Crystal & Space group & Case & Theory & Work function [eV] \\
\hline
Li$_{2}$PdSi & P6$_{3}$/mmc & (0001) surface & r2SCAN meta-GGA & 2.80 \\